- Ru(0001) (clean surface), HfCl4 adsorbed on a full inhibitor layer of isopropanol (bound by iPrOH → C3H7O* + ½ H2; 3.8 per nm²), 1.57 nm² supercell, gas pressure 10 Pa: transition-state theory on r2SCAN+rVV10 (remark: not checked against measurements; it binds more strongly between the inhibitors; rates may be too high at low temperature; with estimated vibrations) log10 of the equilibrium fractional coverage of the molecular (non-dissociated) precursor state at 250 °C, ignoring its reactions -9.2
- bare Si(100), with buckled dimers (p(2×2)), Cl atom (bonded to Si of the surface) of the adsorbed product of the step SiMe3Cl → SiMe3* + Cl*, coverage 0.85 per nm²: r2SCAN+rVV10 (remark: the product may have lower forms) d(Cl–Si_surf) 2.09 Å, height h above the top non-H atom of the adsorbate-free slab 1.6 Å
- solid In(C15H22BN6) (C15H22BN6 has SMILES Cc1cc(C)n([BH-](n2nc(C)cc2C)n2nc(C)cc2C)n1), crystalline molecular solid, Pnma symmetry, primitive-cell Z = 4: rev-vdW-DF2 dens. 1.548 g cm⁻³, lattice constant along the shortest cell axis 7.698 Å, median(a, b, c) 13.326 Å, greatest of the three unit-cell edge lengths 17.234 Å
- α-quartz SiO2 [P3_221], Pt_i center, spin magnetic moments of 0 and 1 μB in charge states +2 and +1, respectively: HSE06 (remark: such barriers missed their lab check, and real ones can be far lower) classical h⁺ capture barrier (CCD curve crossing, q_initial = +1) 0.08 eV, activation barrier for capture of a hole at charge +1, Marcus model 0.01 eV
- hcp Re bicrystal boundary of symmetric tilt type, GB plane (11-26), tilt axis [1-100]: r2SCAN shortest rhenium-rhenium distance 2.54 Å
- β-Si3N4(0001) with 6.0 F and 6.0 NH per nm², Al atom (in C4H10AlO; bonded to O and C, and to 2 F of the surface) of reacted AlMe2(OiPr) (split into C4H10AlFO (with F from the slab, on F) and CH3 (on Si)), coverage = 0.67/nm2: r2SCAN+rVV10 (remark: other products may be lower) internuclear distance of the aluminum-oxygen bond 1.72 Å, internuclear distance of the aluminum-carbon bond 1.94 Å, shortest Al–F bond length to the surface 1.68 Å, d_max(Al–F) to the surface 1.89 Å, height h above the top non-H atom of the adsorbate-free slab 1.8 Å
- K + Ru system (two neutral atoms in free space), lowest state found, V(r)/(Z_1Z_2e²/4πε_0r): scalar-relativistic r2SCAN (remark: not checked against measurements) screening function χ at an internuclear separation of 0.6 Å 0.0427, screening function χ at an internuclear separation of 0.7 Å 0.0299, screening function χ at an internuclear separation of 0.8 Å 0.0203, screening function χ at an internuclear separation of 0.9 Å 0.0137, screening function χ at an internuclear separation of 1 Å 0.00941, screening function χ at an internuclear separation of 1.1 Å 0.00660
- TaSi2 [P6222], off-center O on Ta's site: r2SCAN relaxation volume V_rel calculated with a supercell of 243 lattice sites 0.1 Å^3, minimum interatomic distance between the defect atom and Si 1.75 Å, off-center displacement of the O defect atom 1.35 Å, Bader charge on the O point-defect atom -1.76 e
- gaseous Ti(SH)3⁻, triplet, anion of: tris(sulfanyl)titanium: ωB97X-D3(BJ) net Hirshfeld charge on the Ti atom 0.12 e, least positive Hirshfeld charge on one sulfanyl ligand -0.39 e, most positive Hirshfeld charge on one sulfanyl ligand -0.36 e, Hirshfeld ρ_s(Ti) 1.85, lowest Hirshfeld spin population on one sulfanyl ligand 0.04, highest Hirshfeld spin population on one sulfanyl ligand 0.07
- *Si(CH3)2(OC(CH3)(CHC(CH3)(O))) → *acac + *Si(CH3)2 step on nickel (111), acac: acetylacetonate: RPBE//rev-vdW-DF2 forward activation barrier from the adsorbed reactant 0.62 eV
- gaseous BBr3(py), name: tribromo(pyridine)boron: binary-encounter-Bethe (BEB) theory on Hartree-Fock orbitals with an ωB97M-V threshold (remark: not checked against measurements) electron collisional ionisation rate coefficient in a Maxwellian plasma with kT_e = 2 eV 8.8e-16 m³/s, electron collisional ionisation rate coefficient in a Maxwellian plasma with kT_e = 3 eV 6.7e-15 m³/s, electron collisional ionisation rate coefficient in a Maxwellian plasma with kT_e = 5 eV 4e-14 m³/s, electron collisional ionisation rate coefficient in a Maxwellian plasma with kT_e = 10 eV 1.9e-13 m³/s
- Ca-Hf co-doped wurtzite GaN with 4.17% Ca and 4.17% Hf on the cation sites, zero external stress, random alloy modelled by one Ga44Ca2Hf2N48 SQS: r2SCAN (remark: not checked against measurements) cell parameter a 3.226 Å, unit-cell edge c 5.215 Å
- antipolar orthorhombic ZrO2 (space group Pbca) in which cerium substitutes for 6.25% of the cations by filling consecutive cation layers one at a time (layers normal to b of the polar phase), unstrained Zr30Ce2O64 supercell: HSE06 on r2SCAN+rVV10 geometries (remark: not checked against measurements) energy relative to the polar o-phase (Pca2_1) -4.3 meV per formula unit
- Ru(0001)/HfN(001)/Ru(0001) heterostructure (hcp/B1/hcp, 4 atomic planes of HfN), bottom layer first, near-coincidence cell with 5, 3 and 5 surface unit cells, strain no more than 2.3%, twist angles between neighbouring crystals' close-packed directions θ_1 = 14°, θ_2 = 14°: r2SCAN (remark: this method missed its lab check; an idealized interface) adhesion energy between the HfN and the upper Ru 2.68 J m⁻²
- gas-phase dissociative ionization e⁻ + TaO(OMe)3 → TaO(OMe)2⁺ + OCH3 + 2 e⁻: r2SCAN-D4//ωB97X-D3(BJ) (remark: not checked against measurements) thermochemical threshold at 0 K 11.99 eV
- gas-phase dissociation VO(OMe)2 → V(OMe)2 + O: ωB97M-V//ωB97X-D3(BJ) (remark: not checked against measurements; unsure, as CCSD(T) disagrees) dissociation energy at 0 K 5.73 eV
- HNEt2 adsorbed on bare Rh(111), molecularly adsorbed at 1.01 per nm²: r2SCAN+rVV10 shortest adsorbate–surface N–Rh distance 2.16 Å, largest Δr(C–N) upon adsorption 0.034 Å, largest Δr(C–H) upon adsorption -0.013 Å
- 4H-SiC [P6_3mc], B_C-P_C pair, ground-state configuration in each charge state: HSE06 (remark: not checked against measurements) defect relaxation volume in charge state +1 at E_F = E_VBM 15.8 Å^3, relaxation volume (charge state +1, electron reservoir at the CBM) 16.2 Å^3, sensitivity of the defect formation energy to biaxial tensile strain in the (001) plane, charge state +1, electron chemical potential at the VBM -396 meV/%, rate of change of the formation energy with uniaxial-stress tensile strain along [100], q = +1, Fermi energy at the valence band edge, lowest value over orientations -200 meV/%, maximum strain derivative of the defect formation energy over orientations, uniaxial tension along [100], charge state +1, Fermi level at the VBM -82 meV/%
- cubic Mo-Al compound Mo3Al [Pm-3n], interstitial oxygen (O_i) diffusion, at the highest-energy saddle point for 3D diffusion, O coordinated by 4 Mo and 1 Al: r2SCAN energy ħω of the lower of the two O modes transverse to the diffusion path (frozen lattice) 60 meV, vibrational quantum of O for the higher of two modes orthogonal to the reaction coordinate (rigid host) 98 meV
- MoOCl* → MoCl* + O* on the Si-terminated (10-11) surface of hexagonal MoSi2: harmonic transition-state theory on optB88-vdW//rev-vdW-DF2 (remark: the same calculation in rev-vdW-DF2 missed its lab check on barriers) log10 k_fwd (s⁻¹) at 200 °C 9.3, log10 k_fwd (s⁻¹) at 300 °C 10.0, log10 k_fwd (s⁻¹) at 400 °C 10.5, lg(k_rev/s⁻¹) at 300 °C, site-normalised, unit coverages 9.9
- Li + Pb system (two neutral atoms in free space), b = 0 trajectory on the lowest electronic state found, as a function of relative translational energy: scalar-relativistic MP2 (remark: not checked against measurements) distance of closest approach at 300 eV 0.567 Å, distance of closest approach at 1000 eV 0.3669 Å, distance of closest approach at 3000 eV 0.2283 Å
- gas-phase reaction HfCpCl3 + SiH3OH → Hf(OSiH3)CpCl2 + HCl, second reactant: a molecular model of a lone silanol, in its smallest model; surface modeled: silica: transition-state theory with Eckart tunneling on PBE0-D3(BJ)//ωB97X-D3(BJ) (remark: not checked against measurements) base-10 logarithm of the limiting high-pressure rate constant k_∞ in cm³ molecule⁻¹ s⁻¹ at 100 °C -16.9, base-10 logarithm of the limiting high-pressure rate constant k_∞ in cm³ molecule⁻¹ s⁻¹ at 200 °C -16.6, base-10 logarithm of the limiting high-pressure rate constant k_∞ in cm³ molecule⁻¹ s⁻¹ at 300 °C -16.4, base-10 logarithm of the limiting high-pressure rate constant k_∞ in cm³ molecule⁻¹ s⁻¹ at 400 °C -16.2
- amorphous Al2O3 surface bearing 7.2 OH groups per nm², reaction [C2H3O2]* + MoOCl4 → Cl* + [C2H3O2]MoOCl3* at a full inhibitor layer of acetic acid (bound by AcOH + OH* → C2H3O2* + H2O; 5.4 per nm²), less one molecule per cell,, 1.11 nm² supercell, gas pressure 10 Pa: transition-state theory on rev-vdW-DF2//r2SCAN+rVV10 (remark: not checked against measurements; one patch of a glass that a learned potential made; the reference layer relaxed to a lower form; the slab has a lower form; with estimated vibrations) log10[k(400 °C)/s⁻¹] for the adsorbed precursor state reacting -1.7
- one K atom on free-standing pristine monolayer 1H-MoSe2, where it lands, in a periodic sheet of 81 atoms: HSE06+rVV10 on r2SCAN+rVV10 geometries (remark: the spin state depends on the k-mesh) HOMO level, with the atom-side vacuum level as zero -3.22 eV, bottom empty electronic level, measured from the vacuum level on the side where the atom sits -2.91 eV
- zinc-blende GaP, W_Ga center, spin magnetic moments of 2 and 1 μB in charge states +1 and 0, respectively: HISS mass-weighted lattice relaxation ΔQ between the +1 and 0 charge states 1.02 amu^½ Å, largest shift in atomic position between the relaxed +1 and 0 charge states 0.03 Å
- bare CoSi2(111), ending in a Si-Co-Si trilayer, C atom (bonded to 3 H and Si; one of 3 alike) of intact adsorbed SiMe3(NMe2), coverage 0.91 per nm²: PBEsol ΔSCF on r2SCAN+rVV10 geometries (remark: its lab check passed, but had no case like this; the hole is probably overscreened in this small cell) C 1s core-level binding energy (CLBE, Fermi-level reference, aligned to one measured peak) 284.40 eV
- elementary step MoOF4* + Zn* → MoOF3* + ZnF* on Mo(110): RPBE//rev-vdW-DF2 (remark: this method puts whole depositions too far uphill) reaction energy with each species adsorbed separately -0.55 eV
- layered hexagonal (held flat) Zn0.67Mg0.33O with Y on 8.33% of the cation sites and compensating vacancies on 4.17% of the cation sites, stress-free, one quasi-random Zn26Mg16Y4O48 cell: HSE06 on r2SCAN+rVV10 geometries (remark: this method missed its lab check) calculated band-gap energy (counting any defect levels) 3.07 eV
- NbSi2 [P6222], antisite disorder, long-range order parameter 0.76, where 1 is ordered and 0 random: PBEsol volumetric mass density 5.57 g cm⁻³, volume change relative to the perfect crystal with the same number of lattice sites (uncertainty at least 0.5 percentage points) 2.6 %
- surface reaction Al(CH3)3* + RuCl4* ⟶ Al(CH3)3Cl* + RuCl3* on the Al-terminated RuAl(100) slab: harmonic transition-state theory on r2SCAN+rVV10//rev-vdW-DF2 (remark: the same calculation in rev-vdW-DF2 missed its lab check on barriers; an adsorbate has partly split; a bond is so stretched that an adsorbate may be little more than its pieces; close to its periodic image, so may depend on the cell's size; further bonds break past the saddle) lg(k_rev/s⁻¹) at 300 °C, site-normalised, unit coverages 6.8
- amorphous phase of In-Ga-Zn-O with 2:1:2 cation stoichiometry, Zn atom (neighbours O at 1.83, 1.85 and 1.97 Å; nearest metal Zn at 2.66 Å; 2.31 Å from the defect) at an O vacancy (charge +1; the missing O was bonded to 1 In and 3 Zn; nearest metals In at 2.2 Å, Zn at 2.2 Å, Zn at 2.3 Å, Zn at 2.5 Å and Zn at 3.7 Å): LAK on r2SCAN geometries (remark: not checked against measurements; a learned potential made the glass; it may ionize in a larger cell; the isotropic part lacks core polarization; this form is never the stable one in HSE06) A_iso(⁶⁷Zn) -0.1 MHz, smallest-magnitude principal component of the zinc-67 hyperfine interaction -0.2 MHz, zinc-67 principal hyperfine parameter A of intermediate magnitude -2.1 MHz, largest-magnitude ⁶⁷Zn A-tensor principal component 2.1 MHz
- hydroxylated bixbyite In2O3(111) (3.4 bridging OH per nm²) with adsorbed CF2, molecularly adsorbed at 0.56 per nm²: r2SCAN+rVV10 (remark: not checked against measurements; electrons probably enter the slab's conduction band, so it's sensitive to the cell and method; a lower structure may have been missed; a bond of the surface opens) E_ads (negative for stable adsorption) -2.38 eV